When HfO2 (Pbcn, SG 60) with gadolinium at 6.25% of cation sites, charge neutrality being kept by oxygen vacancies at 1.56% of oxygen sites (epitaxially strained to the (111) plane of the polar phase at +2% biaxial strain, in its own lowest-energy orientation, single Hf30Gd2O63 SQS) is calculated with r²SCAN+rVV10, the effective CN of Gd is 6.2, the average bond distance of Gd to its bonded neighbors is 2.309 Å, the effective CN of Hf is 5.8, the average bond distance of Hf to its bonded neighbors is 2.094 Å, the effective CN of O is 2.9 and the average bond distance of O to its bonded neighbors is 2.102 Å.
We ran r²SCAN+rVV10 on gadolinium-doped HfO2 in the polar Pca2_1 phase, Gd on 12.5% of cation sites with compensating V_O on 3.12% of O sites (epitaxially strained to the (111) plane of the polar phase at 0% biaxial strain, in its own lowest-energy orientation, single Hf28Gd4O62 SQS) and found that its effective CN of Gd is 6.8, its average bond distance of Gd to its bonded neighbors is 2.319 Å, its effective CN of Hf is 6.5, its average bond distance of Hf to its bonded neighbors is 2.126 Å, its effective CN of O is 3.3 and its average bond distance of O to its bonded neighbors is 2.139 Å.